Computed values

DFT (PBEsol) gives GeSiN2O (space group Cm) (-2.4% biaxial strain in the (001) plane) a strain normal to the (001) plane of 1.258 %. HSE06@PBE gives MgCdSnGeO6 (space group R3, #146) (uniaxial strain ∥ [1-100]: -2%) a calculated smallest direct gap of 3.264 eV. PET-OMat-S (machine-learned potential) predicts that HfCoNiSi2 (space group I-4m2, #119) (-2.4% (001) biaxial strain) has an energy relative to the unstrained cell of 11.94 meV/atom and a mean in-plane stress, positive in tension of -6.207 GPa. MACE-MPA-0+D3(BJ) (machine-learned potential) gives AlB7P8 (space group P-6m2, #187) (under 4 GPa) a volume of 14.6 Å³ per atom. PBE+D3(BJ) gives VPtS4 (space group P2/m, #10) (at the lattice parameters of TaPtS4) a magnetic moment of 0.17 μB per atom. DFT (PBE) gives ordered Si0.5Ge0.5 (space group Pmma, #51) (+1.2% (100) biaxial strain) a lattice constant a of 3.945 Å, a lattice constant b of 4.022 Å, a lattice constant c of 5.673 Å, a density of 3.715 g/cm³, a mean distance to the nearest neighbour of 2.425 Å and a shortest distance from Ge to its first shell of neighbours of 2.454 Å. DFT (PBE) gives ordered Zr0.25Ti0.75O2 (space group P-4m2, #115) a lattice constant a of 3.853 Å, a lattice constant c of 9.978 Å, a density of 4.067 g/cm³ and a mean distance to the nearest neighbour of 1.978 Å. DFT (r2SCAN) predicts that TaNbP2 (space group Imm2) has a volume of 15.8 Å³ per atom.